X1-Lu2SiO5, mobile electrons by HSE06+SOC -> Seebeck coefficient at 600 K (doping 1e+18 per cm³) -483 μV/K, Seebeck coefficient at 600 K (doping 1e+19 per cm³) -288 μV/K, Seebeck coefficient at 600 K (doping 1e+20 per cm³) -116 μV/K